{"compound": "AgPt2S4", "space_group": "P2/m", "method": "DFT (r2SCAN)", "r²SCAN bandgap excluding SOC [eV]": 0.44}
{"compound": "Rb3K5Br8", "space_group": "R-3m", "method": "r2SCAN+rVV10", "average Bader volume of Rb [Å^3]": 29.0, "average Bader volume of K [Å^3]": 22.4, "average Bader volume of Br [Å^3]": 48.5}
{"compound": "K2URuO6", "space_group": "Fm-3m", "method": "DFT (r2SCAN)", "partial DOS of U 6d states at E_F per eV and U atom": 0.023, "partial DOS of U 5f states at E_F per eV and U atom": 0.67, "partial DOS of Ru 4d states at E_F per eV and Ru atom": 1.23, "partial DOS of O 2p states at E_F per eV and O atom": 0.072}
{"compound": "K2Na2Eu4Ta2O13", "space_group": "C2/c", "method": "DFT (r2SCAN)", "magnetic moment [μB per atom]": 1.04}
{"compound": "barium carbonate", "space_group": "C2/c", "method": "DFT (r2SCAN)", "electron mass parallel to the b-axis [m₀]": 0.62, "m_n* at 16° to the bc-plane normal [m₀]": 0.67, "electron mass 16° off the c-axis [m₀]": 5.3}
{"compound": "Au8Si", "space_group": "I4/mmm", "method": "DFT (r2SCAN)", "CIELAB lightness L*": 84, "redness (a*)": 6, "CIELAB b*": 13, "CIE 1976 a,b chroma": 14}
{"compound": "AgCrS2", "space_group": "R3m", "method": "DFT (r2SCAN)", "enthalpy of formation [eV per atom]": -0.73}
{"compound": "Mg3Ag4Al", "space_group": "R-3m", "method": "DFT (r2SCAN)", "optical absorption per unit volume of a small spherical particle in water between 400 and 700 nm [μm²/μm³]": 11, "optical absorption per unit volume of a small spherical particle in water between 700 and 1350 nm [μm²/μm³]": 5.3}
{"compound": "C4H16I4N2O2Sn", "space_group": "P21/c", "method": "r2SCAN+rVV10", "in-plane effective electron mass m*_e,∥ [m₀]": 0.20, "conduction-band density-of-states effective mass [m₀]": 1.3, "effective DOS N_c (T = 300 K) [cm⁻³]": 3.7e+19, "energy difference between the first and second conduction bands [eV]": 0.00, "hole eff. mass [m₀]": 0.23, "in-plane hole mass [m₀]": 0.17}
{"compound": "Ba2AgAu3Ge4", "space_group": "P-4m2", "method": "DFT (r2SCAN)", "plasma frequency ω_p [eV]": 4.50, "root mean square (RMS) electron velocity on the Fermi surface [×10⁵ m/s]": 6.54, "λ × ρ_0 [×10⁻¹⁶ Ω m²]": 16.7, "smallest intraband plasma frequency [eV]": 3.27, "largest intraband plasma frequency [eV]": 5.00, "ρ_0λ along the best axis [×10⁻¹⁶ Ω m²]": 13.2}
{"compound": "C4H18Cl3GdN6O8", "space_group": "C2/c", "method": "r2SCAN+rVV10", "enthalpy of formation [eV per atom]": -0.99}
{"compound": "Li2CdGe", "space_group": "Fm-3m", "method": "DFT (r2SCAN)", "plasma frequency ω_p [eV]": 6.47, "root mean square (RMS) electron velocity on the Fermi surface [×10⁵ m/s]": 9.11, "λ × ρ_0 [×10⁻¹⁶ Ω m²]": 11.5}